Simulation summary

* GaPb7S4Te4 [P1, triclinic], distant dopant pair: DFT (PBEsol) minimum Ga–Ga separation 5.049 angstrom
* Ta2SnO6 [C2/m], (110) surface, 10.6 Å film: HSE06 hybrid DFT valence band maximum below the vacuum level 7.83 eV
* Cd2GePbAs4 [Fmm2, orthorhombic]: DFT (PBEsol) electronic DOS in a window of about ±0.4 eV centered on the Fermi energy 0.233 states/eV per atom
* Ca3Au4Zn7 intermetallic [P-1, triclinic], neutral Zn_Au defect (5-fold site), 28-atom host supercell, chemical potentials taken from the elemental phases: BEEF-vdW (remark: doubtful: it includes the strain energy of another functional's geometry) ΔE_f 0.76 eV
* BaCaRuAlO6 [F-43m]: DFT-LDA (remark: not the ground state; doubtful) enthalpy of formation -2.64 eV atom⁻¹
* NbAuAl [P63/mmc]: DFT (PBEsol) electronic DOS in a window of about ±0.4 eV centered on the Fermi energy 0.711 states/eV per atom
* NbMo5PtAg intermetallic [Pmm2, orthorhombic], In_Ag defect, 1/4 substitution: DFT (PBEsol) substitution energy -0.80 eV
* Pt3Ga intermetallic [I4/mcm, tetragonal], (101) face, 9.0 Å thick: r2SCAN meta-GGA electronic DOS in a window of about ±0.2 eV centered on the Fermi energy 0.669 states/eV per atom
* Ti3AlO (titanium aluminum oxide) [Cmcm, orthorhombic], (110) face, 5.8 Å thick: r2SCAN meta-GGA surface energy per unit area 2.15 J/m²
* Y2CI2 [P-3m1, trigonal], free-standing 2D crystal, 3 ML: HSE06+D3 calculated smallest direct gap 1.605 eV
* MnAu7 intermetallic [I4/mmm, tetragonal], neutral V_Mn defect, supercell of 32 atoms, under gold-rich conditions: HSE06 hybrid DFT (remark: doubtful: it includes the strain energy of another functional's geometry) ΔE_f 0.31 eV
* LaZn2GaAl intermetallic, slab model of the (100) surface, ~10 Å slab cut parallel to {100} of the tetragonal parent structure, with Sn occupying the outermost Al sites: r2SCAN meta-GGA electronic DOS in a window of about ±0.2 eV centered on the Fermi energy 0.443 states/eV per atom
* Mg2SiO4 [P-3m1], Pd substituting for Si, 1 in 6: DFT (PBEsol) calculated occupied-unoccupied gap 1.491 eV
* ordered In0.125Ga0.875Te0.5S0.5 [P3m1, trigonal], Br_Te defect (site 2 of 4), 1/12 substitution: DFT-LDA (remark: doubtful: it includes the strain energy of another functional's geometry) substitution energy -0.41 eV
* Ru7Ir5 intermetallic [P3m1, trigonal]: AM05 electronic DOS in a window of about ±0.4 eV centered on the Fermi energy 0.839 states/eV per atom
* Sr2La2O5 (strontium lanthanum oxide) [Cmce, orthorhombic], Hf_La defect, 1/8 substitution: HSE06 hybrid DFT (remark: doubtful: it includes the strain energy of another functional's geometry) substitution energy 1.59 eV
* TiCo2Al, (100) film, about 9 Å thick (on the ordered crystal's own axes), with Ni for the outermost Al: DFT (PBEsol) (remark: doubtful: the cells may be in different spin or electronic states, so their differences needn't come from the stated change) electronic DOS in a window of about ±0.2 eV centered on the Fermi energy 0.921 states/eV per atom
* YFe2Ga2C (yttrium iron gallium carbide) [P4/mmm, tetragonal]: r2SCAN meta-GGA a 3.833 angstrom, length of lattice vector c 5.498 angstrom
* L12 Pt3In [Pm-3m, cubic], Au_In defect, 1/8 substitution: r2SCAN+rVV10 electronic DOS in a window of about ±0.4 eV centered on the Fermi energy 0.738 states/eV per atom
* W3VS7Te [P3m1, trigonal], neutral Te_S defect (site 2 of 7), 36 atoms per supercell: vdW-DF-C09 electronic DOS in a window of about ±0.4 eV centered on the Fermi energy 0.222 states/eV per atom, spin polarisation near the Fermi level -12.18 %, total spin moment per cell 2.032 μB, largest atomic spin magnetic moment 0.567 μB
* Sc5Bi4Se [I4/mmm], (100) surface, 8.3 Å film: HISS work function φ 3.73 eV
* Nb4N5 [I4/m], (100) surface, 3.4 Å film: HISS+SOC work function φ 3.02 eV
* Co3RuNi4Si4 (cobalt ruthenium nickel silicide) [Pm, monoclinic]: DFT (PBEsol) net magnetic moment μ 0.09 μ_B/atom
* ZrSnPtS6 (zirconium tin platinum sulfide) [Cm, monoclinic]: rVV10 cell volume per atom 21.9 Å3/atom
* LaNi2Zn5 intermetallic, slab model of the (010) surface, ≈7-Å-thick layer, indices in the ordered crystal's lattice basis: r2SCAN meta-GGA work function φ 3.90 eV
* Pt3Al [I4/mcm], Ni substituting for Al, 1 in 8: rVV10 electronic DOS in a window of about ±0.4 eV centered on the Fermi energy 0.794 states/eV per atom, total spin moment per cell 0.000 μB, largest atomic spin magnetic moment 0.000 μB
* MnBiO4 (manganese bismuth oxide) [I41/amd, tetragonal], (110) face, 10.2 Å thick: r2SCAN+rVV10 largest atomic spin magnetic moment 1.903 μB
* Nb3Al2 intermetallic [P4/mbm, tetragonal], (100) face, 17.4 Å thick: mBEEF (remark: doubtful: it includes the strain energy of another functional's geometry) surface energy per unit area 2.52 J/m²
* HfPt9Sn2 intermetallic [P4/mmm, tetragonal]: mBEEF electronic DOS in a window of about ±0.4 eV centered on the Fermi energy 0.304 states/eV per atom
* CoCuAl5 intermetallic [R3m, rhombohedral]: EAM (force field) (remark: doubtful: it relaxed to a cell whose proportions differ from the given one's by over 8%) bulk modulus 92 GPa
* SrMnRhGe2 (strontium manganese rhodium germanide) [I-4m2, tetragonal], (100) face, 4.1 Å thick: HSE06 hybrid DFT work function φ 3.32 eV
* Sc5SbTe4 [I4/m]: r2SCAN meta-GGA a 9.312 angstrom, length of lattice vector c 5.884 angstrom, ρ 5.577 g cm⁻³, avg. NN distance r_NN 2.901 angstrom, closest atom–atom distance 2.859 angstrom